First-principles data

Cu3VSe4 (space group P-43m) by r2SCAN+rVV10 => G-modulus 25 GPa, Young's modulus 62 GPa
WNiB (space group Pnma), gap: HSE06, wavelength: 365, period: 100, width: 30, height: 180 by r2SCAN, with independent particles => film n at 365 nm 3.08, film extinction coefficient at 365 nm 2.92
V2CrAlO8 (space group No. 12) by derived from displacements and Berry phases for the dielectric response (r2SCAN+U) => lowest polar phonon frequency 246 1/cm
Y2NBrF (space group No. 164) by rev-vdW-DF2 => ΔE_f -2.42 eV per atom
CsZnInAs2 (space group C2/m) by HSE06, with r2SCAN's spin-orbit correction => calculated bandgap of the photodiode absorber 0.79 eV
V2Be3Si (space group P63/mmc) by DFT (r2SCAN) => magnetization M 0.00 Bohr magnetons per atom
MoHf5N6 (space group No. 12) by DFT (r2SCAN) => magnetization M 0.00 Bohr magnetons per atom
Ti2GaLiO6 (space group No. 1) by DFT (r2SCAN) => magnetization M 0.00 Bohr magnetons per atom
Sr6PbFe4O10Br4Cl2 (space group P-4m2), (001) surface by r2SCAN+U => surface formation energy 0.06 J/m²
actinium(III) oxide (Ac2O3) (space group No. 164), temperature: 300, mass of: O, mass: 4.0 by Boltzmann equation in r2SCAN, with O's mass set to 4 => wave-like tunneling fraction of the lattice thermal conductivity at 300 K from the Boltzmann transport equation in r2SCAN with the mass of one element altered 3.00 %, Γ_4ph/Γ_total of heat-carrying phonons at 300 K (r2SCAN, BTE, mass of one element changed) 16.0 %, mean free path Λ_50 at which the normalized cumulative κ_lat reaches 0.5 (r²SCAN BTE, one element's mass modified, T = 300 K) 18.6 nm, κ_ph,a (300 K, r2SCAN BTE, modified mass for one atomic species) 6.27 W m⁻¹ K⁻¹, b-axis lattice thermal conductivity at 300 K (BTE, r2SCAN) with the atomic mass of one element changed 6.27 W m⁻¹ K⁻¹, c-axis lattice thermal conductivity at 300 K from the Boltzmann transport equation in r2SCAN with the atomic mass of one element altered 5.31 W m⁻¹ K⁻¹
ScAsSe2S (space group P21/m) by hybrid DFT (HSE06) => HSE06 conduction-band complexity factor 4, HSE06 electron effective mass along the lightest direction 0.21 m0, min[E_CB2(k) − E_CB1(k)] for k near the CBM (HSE06) 0.54 eV, assured N_v*K* for electrons (HSE06) 4, assured HSE06 electron DOS effective mass 1.23 m0, minimum direct CB1–CB2 splitting near the CBM (HSE06, up to 5 eV) 0.54 eV
VFeO3 (space group No. 155) by r2SCAN+U => mass per unit volume 5.05 g/cm^3, energy relative to competing phases 26 meV atom⁻¹
Mo4VGeB2 (space group No. 140) by anisotropic Eliashberg theory in r2SCAN => T_c (anisotropic Eliashberg, r2SCAN) 2.6 K
1T'''-molybdenum disulphide(10-13) surface (space group No. 157) by r2SCAN+rVV10 => surface formation energy 0.42 J/m²
InSb2S4I (space group C2/m) by r2SCAN+rVV10 => ΔE_f -0.46 eV per atom
Ga2SiPo(110) surface (space group No. 122) by r2SCAN+rVV10 => surface formation energy 0.75 J/m²
Ga3AlO6 (space group R3), carriers: electrons by PBEsol, with HSE06's band energies => electron mobility along the highest-mobility axis (full matrix elements) 340 cm²/Vs, basal-plane electron mobility (tetragonal, trigonal or hexagonal crystal) 340 cm²/Vs, mobility of electrons along the unique axis c of a uniaxial crystal 300 cm²/Vs, electron mobility weighted by the density-of-states effective mass to the power 3/2 54 cm²/Vs, electron transport relaxation time τ_e 57 fs, magnitude of the Seebeck coefficient at an electron concentration of 10¹⁸ cm⁻³ in that model 290 uV/K
K7CN2 (space group C2/m) by DFT-PBEsol => volume per atom 46.6 Å3/atom
SnCoPa (space group No. 216) by DFT (r2SCAN) => G-modulus 57 GPa, Young's modulus 150 GPa
zinc silicon arsenide (ZnSiAs2) (space group No. 160), (0001) facet by r2SCAN+rVV10 => surface formation energy 0.60 J/m²
GaZn2Cu3 (space group No. 123) by DFT (r2SCAN) => magnetization M 0.00 Bohr magnetons per atom
MgCs2GeTe4 (space group No. 5) by r2SCAN+rVV10 => magnetization M 0.00 Bohr magnetons per atom
InBeAsTe (space group No. 160) by r2SCAN+rVV10 => magnetization M 0.00 Bohr magnetons per atom
AlNiSi (space group No. 46) by DFT (r2SCAN) => ratio of the second-largest to the largest principal plasma energy 0.87, flat-surface solar absorptance 35 %, luminous transmittance in daylight (10 nm film) 23 %, −ε_1/ε_2 at 800 nm 0.76, 800 nm reflectivity 68 %, difference in %R between polarizations (λ = 800 nm) 24 points
GaIn3LiP3TeS (space group No. 5) by r2SCAN+rVV10 => G-modulus 25 GPa, Young's modulus 65 GPa
Zr4Hf2KAs3Te6 (space group No. 12) by DFT (r2SCAN) => signed spin polarisation of the current (majority +, minority −) 0.00 %, ω_p,min over all directions 0.30 eV, largest plasma energy ħω_p along any direction 3.81 eV, ρλ figure of merit 29.4 10⁻¹⁶ Ω m², minimum ρλ over the transport axes 19.7 10⁻¹⁶ Ω m², √⟨v_F²⟩ 5.41 10⁵ m/s
AuHg2 (space group I4/mcm) by r2SCAN, from the Fermi surface => average plasma frequency ω_p 6.18 eV
Cd2Ca3Sr (space group No. 191) by DFT (r2SCAN) => photon-energy span of the optically clear window above the lowest-lying plasmon mode 0.00 eV, width of the energy window where the principal components of Re ε differ in sign 0.00 eV, C*_ab 9, lightness index L* 87, CIE a* -2, b* color value (+ yellow, − blue) 9
In4AgLi3Se4S4 (space group No. 160) by r2SCAN+rVV10 => ΔE_f -0.91 eV per atom
V4BP3 (space group No. 194), spin-orbit: if heavy by anisotropic Eliashberg theory in r2SCAN => superconducting transition temperature from anisotropic Eliashberg theory in r2SCAN, including any correction for spin-orbit coupling 0.1 K
Te2Se (space group No. 18) by DFT (r2SCAN) => ΔE_f 0.02 eV per atom
T′-lanthanum cuprate (space group No. 139), start: r²SCAN+U by spin-polarised G0W0 from r2SCAN+U (with r2SCAN+U's spin-orbit coupling added) => E(lowest unoccupied d) − E_C (G₀W₀/r²SCAN+U, with SOC) 0.00 eV